DFT results

## CsCeAuSe3 [#63]
HSE06 hybrid DFT results
theoretical least direct gap: 1.57 eV

## TcNi6Ga [#123]
DFT (PBEsol) results
net moment: 0.00 μB per atom